First-principles data

DFT-HSE06 run on Nb2Si3C5 [#156] finished: density of states within about 0.4 eV of the Fermi level = 0.260 states/eV per atom
TPSS run on filled skutterudite ThFe4P12, Va_Fe (q = 0), 34-atom cell, from the pure elements (remark: doubtful: it includes the strain energy of another functional's geometry) finished: formation energy = 4.72 eV
PET-OMat-S (machine-learned potential) run on CaCuF6 [R-3], neutral Cu vacancy, 32-atom cell, from the pure elements finished: formation energy = 8.67 eV
LAK run on Sr2AlGeBi [#11] (remark: doubtful: it includes the strain energy of another functional's geometry) finished: formation energy = -0.54 eV/atom
DFT-PBEsol run on CaRu2C2 [#139] finished: volume = 13.9 Å³/atom
DFT-PBEsol run on Zn6InGa8 [#148] finished: lattice constant a = 8.008 Å, lattice constant c = 14.11 Å
DFT-r2SCAN run on Ti2WAl (110) surface [#123], 4.6 Å film finished: surface energy = 2.35 J/m2
HISS run on HfZrPd4In2 [#187] finished: density of states within about 0.4 eV of the Fermi level = 0.439 states/eV per atom
DFT-r2SCAN run on LuNbO4 (001) surface [#12], 13.5 Å film finished: surface energy = 1.13 J/m2
DFT-PBEsol run on InGaAs2 [#25], Cd_In (site 1 of 2), 1 in 6 finished: substitution energy = 0.72 eV
DFT-PBEsol run on ZrCoGe [P4/nmm], (001) surface, 12.8 Å film finished: work function = 3.13 eV
DFT-PBEsol run on TlGaO2 (010) surface [#46], 4.0 Å film finished: calculated smallest direct gap = 2.185 eV
DFT-PBEsol run on Nb6PtAl [#200], Sn_Al, 1 in 4 finished: density of states within about 0.4 eV of the Fermi level = 1.142 states/eV per atom
DFT-HSE06 run on Ca2ZnGa4Al3 [#115] finished: density of states within about 0.4 eV of the Fermi level = 0.177 states/eV per atom
MACE-MPA-0 (machine-learned potential) run on Pb5S3Te2 [#166] finished: bulk modulus = 43 GPa
r²SCAN+SOC run on CaCu2As2 [P4/nmm], (100) surface, 8.2 Å film (remark: doubtful: it includes the strain energy of another functional's geometry) finished: surface energy = 0.81 J/m2
DFT-r2SCAN run on Ga5SnP2As2Sb2 [#8], middle pair finished: lattice constant a = 11.47 Å, lattice constant b = 8.354 Å, lattice constant c = 13.81 Å, shortest distance between the two Sn atoms = 4.750 Å
DFT-HSE06 run on In2Al2PAs3 [Amm2] finished: calculated widest gap near the Fermi level = 1.659 eV, calculated gap between filled and empty levels = 1.659 eV
DFT-r2SCAN run on CsHg2InTe4 [I222], neutral Cs vacancy, 32-atom cell, from the pure elements finished: formation energy = 4.13 eV
DFT-HSE06 run on W3CoB3 [#63], Va_B (q = 0) (9-fold site), 42-atom cell finished: density of states within about 0.4 eV of the Fermi level = 0.336 states/eV per atom
r²SCAN+D3(BJ) run on ScBi2SbTe6 [#6], sheet, 2 layers (remark: doubtful) finished: electron effective mass = 0.29 m_e
HISS run on InGa2AlP4 (11-20) surface [#156], 3.9 Å film finished: electron affinity = 3.53 eV
DFT-HSE06 run on AgCuSnTe3 [#11], Va_Cu (q = 0), 24-atom cell, from the pure elements (remark: doubtful: it includes the strain energy of another functional's geometry) finished: formation energy = 0.32 eV
DFT-r2SCAN run on In2Se [#11] finished: density of states within about 0.4 eV of the Fermi level = 0.251 states/eV per atom, shear modulus (Hill average) = 21.19 GPa, Young's modulus (Hill average) = 53.57 GPa, Poisson's ratio (Hill average) = 0.264, longitudinal speed of sound in a polycrystal = 3.221 km/s, transverse speed of sound in a polycrystal = 1.824 km/s
r²SCAN+rVV10 run on MoNi7 [Fm-3m], neutral Mo-on-Ni antisite (next to 12 Ni), 32-atom cell, Ni-rich finished: formation energy = -1.17 eV
r²SCAN+rVV10 run on LaZn2As2 (10-11) surface [#164], 9.7 Å film finished: density of states within about 0.2 eV of the Fermi level = 0.412 states/eV per atom
DFT-r2SCAN run on Cu3TaNbO8 [P1] (remark: not the ground state) finished: calculated band gap = 0.77 eV
DFT-r2SCAN run on Y5Rh2Pt [#69], Va_Rh (q = 0), 32-atom cell finished: density of states within about 0.4 eV of the Fermi level = 0.841 states/eV per atom
DFT-r2SCAN run on LiC6 (10-10) surface [#191], 3.7 Å film finished: mean distance to the nearest neighbour = 1.464 Å, distance between the film's outermost nuclei = 2.352 Å, shortest distance between two atoms = 1.284 Å
DFT-PBEsol run on Sc4Ni3PtCu4Sn4 [#215] finished: formation energy = -0.55 eV/atom
DFT-HSE06 run on LaInF6 [#225], La_i (q = 0), 32-atom cell finished: calculated widest gap near the Fermi level = 6.112 eV, calculated gap between filled and empty levels = 0.000 eV, net spin moment of the cell = 3 μB, largest spin moment on one atom = 0.181 μB
DFT-r2SCAN run on LiO [P-6m2], (11-20) surface, 4.7 Å film finished: surface energy = 1.11 J/m2